Computed values

Task: estimate the GGA-PBEsol result for perovskite SrTiO3:Nd,Al (4 Nd_Sr + 4 Al_Ti per 8 f.u.) (single quasirandom configuration, fully relaxed at zero pressure) (remark: not checked against measurements).
Answer: total energy relative to the perovskite end members (0.5 SrTiO3 + 0.5 NdAlO3) 81.8 meV per formula unit